{"formula": "sphalerite-type Zn₀.₆₇Mg₀.₃₃O with Zr occupying 4.17% of the cation sublattice and compensating vacancies occupying 4.17% of it", "case": "stress-free, one quasi-random Zn28Mg16Zr2O48 cell", "xc": "r²SCAN+rVV10", "remark": "not checked against measurements", "energy relative to the wurtzite-type (B4) structure [meV per formula unit]": 35.5}
{"formula": "cubic rocksalt (B1) ZnO with 8.33% cobalt substitution on the cation sublattice", "case": "stress-free, one quasi-random Zn44Co4O48 cell", "xc": "r²SCAN+rVV10", "remark": "this method missed its lab check; a structure has almost no gap, so the k-mesh may be too coarse", "energy relative to the wurtzite-type (B4) structure [meV per formula unit]": 137.6}
{"formula": "sphalerite-type Zn₀.₆₇Mg₀.₃₃O with Sc occupying 4.17% of the cation sublattice and compensating vacancies occupying 2.08% of it", "case": "stress-free, one quasi-random Zn29Mg16Sc2O48 cell", "xc": "r²SCAN+rVV10", "remark": "not checked against measurements", "energy relative to the wurtzite-type (B4) structure [meV per formula unit]": 44.2}
{"formula": "planar-constrained hexagonal h-AlN with 16.7% of the cations replaced by Be and 16.7% by Ti", "case": "stress-free, one quasi-random Al32Be8Ti8N48 cell", "xc": "DFT-r2SCAN", "remark": "not checked against measurements", "energy relative to the wurtzite-type (B4) structure [meV per formula unit]": 145.6}
{"formula": "B1-phase AlN with Li occupying 4.17% and P occupying 4.17% of cation sites", "case": "stress-free, one quasi-random Al44Li2P2N48 cell", "xc": "HSE06 on r²SCAN+rVV10 geometries", "remark": "the same calculation in r2SCAN+rVV10 missed its lab check", "energy relative to the wurtzite-type (B4) structure [meV per formula unit]": 317.5}
{"formula": "rock salt ZnO with Na on 8.33% of the cation sites and compensating vacancies on 4.17% of the O sites", "case": "stress-free, one quasi-random Zn44Na4O46 cell", "xc": "r²SCAN+rVV10", "remark": "this method missed its lab check", "energy relative to the wurtzite-type (B4) structure [meV per formula unit]": 65.1}
{"formula": "sphalerite-type Zn₀.₆₇Mg₀.₃₃O with Si occupying 2.08% of the cation sublattice and compensating vacancies occupying 2.08% of it", "case": "stress-free, one quasi-random Zn30Mg16SiO48 cell", "xc": "DFT (LDA)", "remark": "not checked against measurements", "energy relative to the wurtzite-type (B4) structure [meV per formula unit]": 24.0}
{"formula": "B1-phase ZnO with Li occupying 16.7% and Ga occupying 16.7% of cation sites", "case": "stress-free, one quasi-random Zn32Li8Ga8O48 cell", "xc": "HSE06 on r²SCAN+rVV10 geometries", "remark": "the same calculation in r2SCAN+rVV10 missed its lab check", "energy relative to the wurtzite-type (B4) structure [meV per formula unit]": 142.7}